DFT-PBEsol predicts that Fe substituting for Ni (site 2 of 3) in MgHf2Ni9 in C2/m (1 in 27) has a density of states within about 0.4 eV of the Fermi level of 0.961 states/eV per atom, a spin polarisation near the Fermi level of -13.69 %, a net spin moment of the cell of 5.932 μB and a largest spin moment on one atom of 2.763 μB.
DFT-r2SCAN predicts that a neutral indium vacancy (V_In) in cubic InTi3 in Pm-3n (32-atom cell) has a density of states within about 0.4 eV of the Fermi level of 1.377 states/eV per atom.
DFT-r2SCAN gives an aluminum-for-cobalt substitution (Al_Co) in tetragonal Co2Fe2MnNi7 in P4/mmm (1 in 8) (remark: doubtful: it includes the strain energy of another functional's geometry) a substitution energy of -0.98 eV.
DFT-HSE06 gives a neutral Si-on-Fe antisite in MnFeSi2 in P4/mmm (32-atom cell, from the pure elements) (remark: doubtful: it includes the strain energy of another functional's geometry) a formation energy of 0.48 eV.
WC predicts that the (110) surface of V2RhPt3 in Pmm2 (8.7 Å film) has a density of states within about 0.2 eV of the Fermi level of 1.092 states/eV per atom.
DFT-PBEsol predicts that KIn2ClBr2 in I4/mmm has an elastic constant C13 of 7.91 GPa, an elastic constant C33 of 44.83 GPa, an elastic constant C44 of 2.87 GPa, a Poisson's ratio (Hill average) of 0.347, a longitudinal speed of sound in a polycrystal of 2.774 km/s and a transverse speed of sound in a polycrystal of 1.344 km/s.
r2SCAN+D3(BJ) gives Sb3SeS2 in P1 (remark: doubtful: it includes the strain energy of another functional's geometry) an energy of mixing from SbSe and SbS in the Imm2 structure of 3.214 meV/atom.
BEEF-vdW gives tetragonal Ni3RhSb4Sr2 in P-4m2 a density of states within about 0.4 eV of the Fermi level of 0.627 states/eV per atom.